formula	space group	case	method	remark	result	observed
Gd2Os2I	P-6m2, hexagonal	-	DFT-r2SCAN	-	average volume per atom 26.9 A^3/atom	-
LiMgH3	R32, rhombohedral	-	DFT-r2SCAN	-	average volume per atom 9.5 A^3/atom	-
NaBaScSi2O7	P21/m, monoclinic	-	a calculation of Eu²⁺'s light (r2SCAN+U ΔSCF and a learned potential's force constants)	-	luminescence bandwidth of divalent europium at room temperature 442 meV	-
LiCuTe	P4/nmm, tetragonal	-	r2SCAN+D4	-	heat of formation -0.58 eV atom⁻¹	-
UO2(SeO3) (uranyl selenite)	P21/m, monoclinic	(100) facet	HSE06, with the vacuum from r2SCAN+rVV10	-	IP (HSE06) 7.99 eV; EA (HSE06, most stable surface) 3.86 eV	-
Y3MgNi2Cu	Pmmn, orthorhombic	-	DFT-r2SCAN	-	heat of formation -0.24 eV atom⁻¹	-
rock-salt lanthanum monotelluride	Fm-3m, cubic	-	DFT-PBE	-	heat of formation -1.59 eV atom⁻¹	formation enthalpy = -279.2 kJ/mol (298 K, Knudsen effusion mass spectrometry)
NbIO6	P312, trigonal	-	r2SCAN+rVV10	-	average volume per atom 14.6 A^3/atom	-
Y4Ti3WSi4	P-42m, tetragonal	-	DFT-r2SCAN	-	calculated density 5.43 g/cm^3; signed distance to the hull of all other phases (positive above) 18 meV per atom; atomization energy per atom 5.46 eV atom⁻¹	-
Li4NCl	R-3m, rhombohedral	C atom occupying a N lattice site (C_N)	the study of a defect (r2SCAN, against HSE06's band edges)	-	defect formation energy for a midgap Fermi level, minimized over the allowed atomic chemical potentials 2.36 eV	-
NdNi2Sn2	I4/mmm, tetragonal	-	DFT-r2SCAN	-	heat of formation -0.49 eV atom⁻¹	-
SrNiTeO6	P312	-	r2SCAN+U	-	average volume per atom 13.2 A^3/atom	-
Y3ScO6	R-3	-	DFT-r2SCAN	-	theoretical direct gap Eg^dir 5.20 eV	-
defect chalcopyrite ZnGa2S4	I-4	-	DFT-r2SCAN	-	calculated density 3.77 g/cm^3; signed distance to the hull of all other phases (positive above) -30 meV per atom; atomization energy per atom 3.60 eV atom⁻¹	density = 3.7 g/cm³
Si: silicon with 3 Si added, in charge state +2, structure d71937	-	-	PBEsol	-	energy change from the start -0.53 eV	-
KAu3Sn3	Pmmn, orthorhombic	(120) facet	DFT-r2SCAN	-	specific surface energy 0.50 J/m^2	-
ThIr2Si2	P4/nmm, tetragonal	-	DFT-r2SCAN	-	calculated density 12.89 g/cm^3; signed distance to the hull of all other phases (positive above) -95 meV per atom; atomization energy per atom 7.07 eV atom⁻¹; DOS at EF 0.53 per eV per atom	-
LaRhSb	F-43m, cubic	(100) facet	DFT-r2SCAN	-	E_vac − EF 3.60 eV	-
ZnO doped to 10^18.1 cm⁻³ with lithium, grown at 1150 °C in 10^0 bar of hydrogen with the anion chemical potential a fraction 0.95 of the way from the anion-poor to the anion-rich limit, and subsequently annealed at 900 °C	-	-	HSE (33% exact exchange) with charged-cell correction	hydrogen from H2 or its compound with the anion, whichever gives it the lower chemical potential	acceptor level EA 0.499 eV	-
GaTe (gallium telluride)	P63/mmc, hexagonal	(0001) facet	DFT-r2SCAN	-	IP 5.21 eV	GaTe (C2/m): ionisation energy = 4.95 eV
Ba2PdF6	Cmce, orthorhombic	-	r2SCAN+rVV10	-	heat of formation -3.30 eV atom⁻¹	-
α-sodium aluminate	R-3m, rhombohedral	-	DFT-r2SCAN	-	heat of formation -2.79 eV atom⁻¹	NaAlO2 (Pna21): formation enthalpy = -1137.3 kJ/mol (298 K)
BaRu2B2	Fddd	-	DFT-r2SCAN	-	heat of formation -0.25 eV atom⁻¹	-
ThInPo	P4/nmm, tetragonal	-	DFT-r2SCAN	-	theoretical bandgap energy 0.00 eV	-